Computed values

| Crystal | Space group | System | Theory | Aluminum-27 nuclear quadrupole coupling eQV_zz/h [MHz] | Voronoi spin population of the atom [electrons] |
|---|---|---|---|---|---|
| wurtzite AlN | P63mc | Hf on Al's site, charge 0, spin 1/2, about Cs symmetry, nucleus: Al with 4 N at 1.87 to 1.90 Å, 5.33 Å from the atom with the most spin, mean of 2 alike | DD-PBE0 on HSE06 geometries | 2.25 | 0.008 |